Computed values

Within r²SCAN+rVV10, tricarbonyl(2,3-dimethylbutadiene)ruthenium adsorbed on (110) face of molybdenum with a half monolayer of atomic oxygen adsorbed in threefold hollow positions (2×1 periodicity) (1.12 nm² periodic slab model) (remark: includes a rearrangement of the surface) is found to have a shortest distance from the molecule's Ru to the surface's Mo of 2.87 Å.